Computed values

Calculations on the gas-phase reaction GeH3(NH2) → GeH2(NH2) + H with ωB97M(2)//PBE0-D3(BJ) yield a bond dissociation energy at 298 K (as an enthalpy) of 341.8 kJ mol⁻¹.

Calculations on the gas-phase dissociation WHCl → WH + Cl with CCSD(T)//ωB97X-D3(BJ) (remark: not checked against measurements) yield a D_0 of 4.30 eV.

Calculations on a Zn atom (neighbours O at 1.84, 1.90 and 2.02 Å; nearest metal Zn at 2.88 Å; 2.37 Å from the defect) at an O vacancy (charge +2; the missing O was bonded to 1 In, 1 Ga and 1 Zn; nearest metals Zn at 2.4 Å, In at 2.5 Å, Ga at 2.7 Å, Zn at 3.0 Å and In at 3.2 Å) in underdense amorphous InGaZnO4 of density 5.53 g/cm³ with HSE06 on r2SCAN geometries (remark: such values missed their lab check; a learned potential made the glass; the sign means little, as η is near 1) yield a nuclear quadrupole coupling constant C_Q of ⁶⁷Zn of 44.2 MHz and an asymmetry parameter η of the electric field gradient tensor of 0.97.

With HSE06 ΔSCF on r2SCAN geometries, we obtain for a Mo-for-Ga substitution (Mo_{Ga}) in α-gallium nitride (charge +3, atom: N with 1 Mo at 1.87 Å and 3 Ga at 2.08 Å, 1.9 Å from the defect) (remark: such values missed their lab check; less sure, as charge may have moved towards the hole) a N 1s core-level shift (CLS) referenced to the ideal bulk crystal of 2.15 eV.

Calculations on gaseous TaCl4(OSiH3) (name: tetrachloro(siloxo)tantalum) with binary-encounter-Bethe (BEB) theory on Hartree-Fock orbitals with an ωB97M-V threshold (remark: not checked against measurements; Hartree-Fock's electronic state may differ from DFT's) yield a maximum total electron ionization cross section σ_max of 20.3 Å² and an electron kinetic energy at the ionisation cross-section peak (E_peak) of 74 eV.

With LAK + Boltzmann transport with a constant mean free path, we obtain for Ni3Bi2S2 (space group C2/m) (r2SCAN structure, axes c < b < a) (remark: the same calculation in r2SCAN missed its lab check) an orientationally averaged weak-field ordinary Hall coefficient at 295 K of 1.78 ×10⁻¹⁰ m³/C.

Calculations on cleavage through a sheet of P on Al sites in the (111) plane of Al (space group Fm-3m) (3.63 P per nm² or 1 per 4 primitive cells of the plane, neutral cell, cut between atomic planes 2.30 Å apart) with r²SCAN yield a traction at a rigid opening displacement of 2.2 Å of 2.36 GPa.

Calculations on gaseous TiMeF (name: fluoro(methyl)titanium) with B2GP-PLYP-D3(BJ)//ωB97X-D3(BJ) (remark: not checked against measurements; spin-contaminated) yield a vertical EA of 0.54 eV, an adiabatic electron affinity of 0.58 eV and a vertical detachment energy of the anion of 0.59 eV.

Calculations on a C atom (in C9H24HfN3; bonded to 2 H, N and C; one of 3 alike) of the adsorbed product of the step Si-H* + Hf(NEtMe)4 → Si-Hf(NEtMe)3* + HNEtMe on H-terminated Si0.5Ge0.5(100)-(2×1) (one H per dimer atom) (at a coverage of 0.82/nm²) with r2SCAN ΔSCF on r2SCAN+rVV10 geometries (remark: not checked against measurements; one random arrangement of the alloy; the product may have lower forms) yield a shift in C 1s core binding energy relative to carbon attached to 2 H, N and another C in Hf(NMeEt)4 gas of 0.01 eV, an initial-state part of the C 1s shift (relative to C bonded to 2 H, N and C in gaseous Hf(NEtMe)4) of 1.00 eV and a final-state (screening) part of the C 1s shift (relative to C bonded to 2 H, N and C in gaseous Hf(NEtMe)4) of -0.99 eV.

With r2SCAN+rVV10, we obtain for Hf(NEt2)4 adsorbed on amorphous SiO2 with 4.1 Si-CH3 per nm² (adsorbed without dissociation, 0.34/nm²) (remark: not checked against measurements; one small patch, and a learned potential made the glass) a binding energy to the surface (negative if bound) of -0.82 eV.

With scalar-relativistic Hartree-Fock, we obtain for an isolated pair of neutral O and Ag atoms (lowest electronic state found, relative to the separate atoms) (remark: not checked against measurements) a V(r = 0.5 Å) of 761.5 eV, a V(r = 0.6 Å) of 414.0 eV, a V(r = 0.7 Å) of 234.2 eV, a V(r = 0.8 Å) of 139.2 eV, a V(r = 0.9 Å) of 85.61 eV and a V(r = 1 Å) of 53.54 eV.

Calculations on the gas-phase ion-pair formation e⁻ + ZnMe(iBu) → Zn(iBu)⁺ + CH3⁻ + e⁻ with r2SCAN-D4//ωB97X-D3(BJ) (remark: not checked against measurements) yield a reaction threshold energy from thermochemistry at 0 K of 9.83 eV.

With r2SCAN+rVV10, we obtain for tetrakis(dimethylamido)hafnium adsorbed on AlN(0001) surface terminated by NH2 on three quarters of the top Al and by NH3 on the remaining quarter (1.00 nm² periodic slab model) (remark: the polar slab has an unscreened field) a shortest H_mol···H_surf contact of 2.07 Å and an adsorbate net charge from Bader analysis of 0.00 e.

Calculations on Al dissolved in ditungsten carbide (space group P-31m, no. 162) (rich conditions defined by equilibrium with the elemental solids or by vacancy formation energies falling to zero, other intermetallic or compound phases disregarded) with PBEsol on r2SCAN geometries (remark: not checked against measurements) yield a Q_int (equilibrium, W-rich, from the most stable site) of 5.48 eV and a Q_int (equilibrium, C-rich, from the most stable site) of 5.58 eV.

Calculations on an O atom (bonded to 3 In and 1 Zn; 3.49 Å from the defect) (the lower in coupling of 2 such) at an O vacancy (charge 0; the missing O was bonded to 1 In and 3 Zn; nearest metals Zn at 1.5 Å, Zn at 1.7 Å, Zn at 1.7 Å, Zn at 2.7 Å and In at 3.0 Å) in amorphous In-Zn oxide (In:Zn = 1:1) with HSE06 on r2SCAN geometries (remark: such values missed their lab check; a learned potential made the glass; it may ionize in a larger cell; includes a lasting rearrangement of the glass) yield a ¹⁷O QCC (C_Q) of -2.26 MHz.

Calculations on an unsupported 8-cation-layer HfO2 (112) slab cleaved from the tetragonal P42/nmc phase (3.6 × 3.6 × 5.2 Å cell setting, bare surfaces, lateral lattice parameters relaxed, areas from the unrelaxed slab) with r2SCAN+rVV10 (remark: this method missed its lab check; the film left that phase as it relaxed, and what it became depends on the search) yield a cation layer 1–2 spacing change vs. bulk (layer 1 at surface, avg. of both sides) of -11.2 %, a cation layer 2–3 spacing change vs. bulk (layer 1 at surface, avg. of both sides) of 9.2 %, a cation layer 3–4 spacing change vs. bulk (layer 1 at surface, avg. of both sides) of 9.7 % and a cation layer 4–5 spacing change vs. bulk (layer 1 at surface, avg. of both sides) of 5.4 %.

With transition-state theory on optB88-vdW//r2SCAN+rVV10 (no better than guessing on published processes), we obtain for the initial uptake of bis(ethylcyclopentadienyl)ruthenium after the inhibitor 1,2,4-triazole (100 Pa; a full layer wherever it stays) on bare Ru(0001) vs. amorphous Si3N4 (4.3 nm⁻² NH2, 4.3 nm⁻² NH) (10 Pa precursor partial pressure) (remark: r2SCAN+rVV10 missed its lab check on sticking probabilities; first steps on ideal surfaces, not a film's selectivity; one patch of a glass that a learned potential made; the slab has a lower form; this approach missed its lab check on selectivity; uptake on Ru(0001) is rough; uptake on Si3N4 is rough) a log10 of the Ru(0001)/Si3N4 uptake rate ratio at 150 °C of 15.1, a log10 of the Ru(0001)/Si3N4 uptake rate ratio at 250 °C of 12.2 and a log10 of the Ru(0001)/Si3N4 uptake rate ratio at 350 °C of 16.4.

With ωB97M-V//ωB97X-D3(BJ), we obtain for the Rh(NH2) + F⁺ dissociation channel of isolated RhF(NH2)⁺ (remark: not checked against measurements; a ground state's spin is unsure) a dissociation energy at 0 K of 12.45 eV.

Calculations on an O atom (neighbours Zn at 1.91 Å (which has 4 O), Zn at 1.94 Å (4 O), In at 2.01 Å (5 O); 3.25 Å from the defect) at an O vacancy (charge +2; the missing O was bonded to 1 In, 1 Ga and 1 Zn; nearest metals Zn at 2.2 Å, In at 2.2 Å, Ga at 2.3 Å, Zn at 3.3 Å and In at 3.4 Å) in amorphous oxide with a metal composition of In:Ga:Zn = 4:2:3 with r2SCAN ΔSCF (remark: not checked against measurements; a learned potential made the glass; without the cell's charged background, about 0.2 eV higher per unit of positive charge) yield an O 1s BE shift vs. mean O BE of the defect-free film of -0.97 eV.

Calculations on the aqueous cleavage of the Ga-O bond of Ga(OH)2(H2O)-OIn(OH)2(H2O) (a cluster model of an oxide of In, Ga, Zn or Sn, such as IGZO or ITO) by HCl (3 further explicit waters, etchant at 1 mol/L, its parts already together, a path on which the metal first binds the new group) with r2SCAN-D4/SMD//B3LYP-D4 (remark: this method missed its lab check; the vibrations don't confirm a saddle; includes the metal's uptake of water; the metal may hold too few waters; forms with a further bridge, which can be much lower, were left out) yield a free energy of the Ga–Cl bond-forming transition state TS1 relative to the isolated reactants at 25 °C of -68.2 kJ mol⁻¹.

Calculations on pseudomorphic Au/Pt(110) with r2SCAN+rVV10 (remark: this method missed its lab check on wetting; the program warned about an electronic state; the slab's magnetism may be an artefact) yield an energy change per atom on transferring metal from its unstrained bulk to monolayer 3 of -0.05 eV and a ΔE_bury per atom (first ML beneath one substrate layer) of 0.66 eV.

Calculations on the aqueous conversion of [In(C2H3O2)(H2O)5]²⁺ (octahedral, singlet, ligand bound by 1 carboxyl O) to [In(C2H3O2)(H2O)5]²⁺ (pentagonal bipyramidal, singlet, ligand bound by 2 carboxyl O) (ligand, in any protonation state: acetate) with LC-ωPBE-D3(BJ)/SMD//B3LYP-D4 with no outer waters (remark: not checked against measurements) yield a ΔG°(25 °C) of 5.4 kJ mol⁻¹.

With r²SCAN, we obtain for a C DB backed by three Si atoms near the interface of SiO2 with the polar faces of 4H-SiC, interface model 2 (at a depth of 0.9 Å in 4H-SiC, measured from interface 2 between its C face (000-1) and SiO2) (remark: one site in one model; the same calculation in HSE06 failed its lab check) a 0/-1 trap level above the valence band edge of 4H-SiC of 1.38 eV.

With r²SCAN, we obtain for an In atom (with a share of the trapped electrons; neighbours O at 2.07, 2.13 and 2.32 Å; nearest metal In at 2.99 Å; 2.37 Å from the defect) at an O vacancy holding one H (charge -1; as H on metal; the missing O was bonded to 3 In; nearest metals In at 2.1 Å, In at 2.4 Å, In at 2.5 Å, In at 3.2 Å and In at 3.6 Å) in In2O3 with an amorphous structure (remark: a learned potential made the glass; it may ionize in a larger cell; metals trap two of the electrons, and in HSE06 such forms are almost never as stable as charge +1; includes a lasting rearrangement of the glass) an increase in s-electron count within the atomic sphere relative to the same atom without the defect of 0.22.